First-principles data

As3CaPd4 in #123 | r²SCAN | unscreened plasma energy of free electrons 4.83 eV | least unscreened plasma energy over polarisations 4.58 eV | lowest plasmon 14.45 eV | sunlight absorbed by an opaque piece 45 % | daylight through a 10 nm film 36 % | width of hyperbolic range 0.00 eV
Ba2GaBiAs in P21/m | r²SCAN+rVV10 | interband ε2 (0.5 eV) 3.7 | interband ε2 (0.75 eV) 3.8 | interband ε2 (1 eV) 7.4 | interband ε2 (1.25 eV) 6.8 | interband ε2 (1.5 eV) 7.0 | interband ε2 (2 eV) 6.9
In2Sn5 in R-3m | r²SCAN | permittivity at 633 nm (ε1) -37 | permittivity at 633 nm (ε2) 25
LaO2 in #2 | r²SCAN | elastic constant (C44) 58.0 GPa | elastic constant (C55) 43.6 GPa | elastic constant (C66) 33.1 GPa | elastic constant (C14) 0.1 GPa | elastic constant (C15) -0.1 GPa | elastic constant (C16) 15.1 GPa
LiFe2OF5 in Pc | r²SCAN+U | energy above hull 29 meV/atom | density 3.88 g/cm³
O5RbTiU in #15 | r²SCAN+U shifted to the HSE06 gap | refractive index at long wavelengths 1.92 | electronic permittivity 3.67 | refractive index at 589 nm 1.96 | birefringence at long wavelengths 0.060 | birefringence at 589 nm 0.065 | Abbe number 29
CuF6NaZn in #163 | r²SCAN | field gradient Vzz (F) 10.9 ×10²¹ V/m² | field gradient's asymmetry (F) 0.79
AlBa2GaPt6 in #166 | r²SCAN | volume 21.9 Å³/atom
C2CuNaO10Ra4 in #121 | r²SCAN shifted to the HSE06 gap | onset of direct absorption at 1 per μm 3.30 eV | calculated onset above band gap 0.59 eV | onset of direct absorption at 10 per μm 3.43 eV | direct absorption at 589 nm 0.00 per μm | efficiency of an ideal solar cell 0.5 μm thick by direct absorption 1.8 %
O7SnV2 in #205 | r²SCAN | electrons per atom (filled shells, O 2p) 4.8 | band centre from the valence band top (filled shells, O 2p) -2.02 eV
MgAg4Zn8 in Pmm2 | r²SCAN | width of hyperbolic range 0.00 eV | mean interband ε2 from 800 to 2500 nm 46
BrPSrZn in #166 | r²SCAN+rVV10 | quadrupole coupling size (Zn) 0.635 MHz | highest NQR line (Zn) 0.190 MHz | field gradient Vzz (P) -2.17 ×10²¹ V/m² | field gradient's asymmetry (P) 0.00 | field gradient Vzz (Br) 2.46 ×10²¹ V/m² | field gradient's asymmetry (Br) 0.00
Br6CsHgRu in #5 | HSE06 | calculated band gap 1.79 eV
P2PuRbS7 in #14 | r²SCAN | shear modulus 11.4 GPa | Young's modulus 29.1 GPa | Poisson ratio 0.28 | density 3.61 g/cm³ | hydrostatic bulk modulus 20.9 GPa | universal anisotropy index 0.86
C12H12F3NO3S in #1 | r²SCAN+rVV10 | electron density of states mass 10 m_e | effective density of conduction states at 300 K 8.4e+20 per cm³ | distance to the next conduction band 0.42 eV | hole mass 4.4 m_e | hole density of states mass 6.4 m_e | effective density of valence states at 300 K 4.1e+20 per cm³
Cs2O8PdS2 in #2 | r²SCAN shifted to the HSE06 gap | onset of direct absorption at 1 per μm 3.89 eV | calculated onset above band gap 0.07 eV | onset of direct absorption at 10 per μm 4.00 eV | direct absorption at 589 nm 0.00 per μm | efficiency of an ideal solar cell 0.5 μm thick by direct absorption 0.1 %
Ag2SeTe2 in #2 | r²SCAN+rVV10 | formation energy 0.02 eV/atom
WMoCo in Fddd | r²SCAN | field gradient Vzz (W) 16.9 ×10²¹ V/m² | field gradient's asymmetry (W) 0.84 | field gradient Vzz (Mo) -3.93 ×10²¹ V/m² | field gradient's asymmetry (Mo) 0.64 | quadrupole coupling size (Mo) 2.09 MHz | highest NQR line (Mo) 0.587 MHz
Pt2RhZn in #123 | r²SCAN | reflectance (450 nm) 62 % | reflectance (550 nm) 65 % | reflectance (633 nm) 65 % | reflectance (650 nm) 65 %
InNa2S4Ti in #10 | r²SCAN | mean Bader charge (Na) 0.86 e | mean Bader charge (In) 1.43 e | mean Bader charge (Ti) 1.76 e | mean Bader charge (S) -1.23 e
BrCa2Ga in #11 | r²SCAN+rVV10 | interband ε2 (0.5 eV) 13 | interband ε2 (0.75 eV) 9.6 | interband ε2 (1 eV) 9.6 | interband ε2 (1.25 eV) 15 | interband ε2 (1.5 eV) 14 | interband ε2 (2 eV) 12
AlOF in Pnma | r²SCAN | elastic constant (C44) 34.3 GPa | elastic constant (C55) 77.5 GPa | elastic constant (C66) 82.3 GPa
GeY2Zn3 in #25 | r²SCAN | resistivity times mean free path along worst axis 24.5 ×10⁻¹⁶ Ω m²
La5Si3O13 in P63/m | r²SCAN | bulk over shear modulus 2.63 | longitudinal sound speed 5.89 km/s | transverse sound speed 2.96 km/s | mean sound speed 3.32 km/s | Debye temperature 408 K | minimum lattice thermal conductivity 1.1 W/(m K)